AlInGa2N3As [Cm] was studied in PBEsol, where its mean atomic volume equals 14.4 Å³ per atom.

Ca$_2$OTe [P4/nmm, No. 129] was studied in LDA, where its E$_{form}$ equals -2.49 eV per atom.

VNbMo6 [Amm2] was studied in PBEsol (remark: without LO-TO splitting), where its highest-frequency Γ mode without LO–TO splitting equals 278 1/cm.

KSr$_2$Nb$_3$O$_{10}$ [P4/mmm, No. 123] was studied in LDA, where its calculated bandgap energy equals 1.41 eV.

YCd$_2$PO$_6$ [R$\bar{3}$, No. 148] was studied in HSE06, where its mean atomic volume equals 11.1 Å³ per atom.

Within r²SCAN, L21 Co$_2$MnSb is found to have a near-Fermi-level density of states (DOS, window half-width ≈ 0.2 eV) of 0.195 states/eV per atom, an average v$_F$ of 8.206 10⁵ m/s, a spin polarization ratio near the Fermi energy of 99.79 % and a highest spin moment of any atom of 3.667 Bohr magnetons.

V$_3$Pd [Cmmm, No. 65] was studied in SevenNet-l3i5 (machine-learned potential) (remark: without LO-TO splitting), where its highest-frequency Γ mode without LO–TO splitting equals 320 1/cm.

Within HSE06, CdLa2SiO6 [R-3] is found to have a mean atomic volume of 12.3 Å³ per atom.

ScZrGe$_2$As$_2$ [P4mm, No. 99] was studied in r²SCAN, where its a equals 3.697 Å, its length of lattice vector c equals 8.383 Å, its density equals 6.252 g/cm³, its mean distance to the closest neighbouring atom equals 2.705 Å and its average distance between Ge and its 8 nearest neighbours equals 2.787 Å.

Ag2ZnSiS2TeSe [P1] was studied in LDA, where its electron effective mass m* equals 0.11 m_0.

MgCdPbSiPAs3 [P1] was studied in PBEsol (remark: doubtful: the gap is so narrow that the bands may be inverted), where its electron effective mass m* equals 0.04 m_0.

CuNbO$_3$ [C2/m, No. 12] ((100) biaxial strain, ε$_∥$ = +3%, ε$_⊥$ = 0) was studied in r²SCAN (remark: without LO-TO splitting), where its highest-frequency Γ mode without LO–TO splitting equals 865 1/cm.